First-principles data

DFT-PBEsol predicts that In substituting for Sn in AuAg2Sn [P4/mmm] (1 in 8) has a density of electronic states g(E) within roughly 0.4 eV on either side of the Fermi level of 0.305 states/eV per atom. DFT-PBEsol predicts that Te-site Sb (4-fold site) in cesium aluminum telluride (CsAlTe2) [C2] (1 out of 16) has a cell length a of 13.67 Å, a unit-cell edge length b of 7.830 Å, a cell parameter along the c axis of 6.625 Å, a ⟨d⟩ from the doped site to its 2 NNs of 2.661 Å and a change in average atomic volume of -3.039 %. DFT-PBEsol gives AlAsO4 [Cmmm] a polycrystalline transverse sound velocity of 5.351 km s⁻¹ and a Debye temperature derived from elastic moduli of 847.1 K. DFT-PBEsol gives PtSeTe(010) [C2/m] (4.0 Å thick film) a work function of 4.27 eV.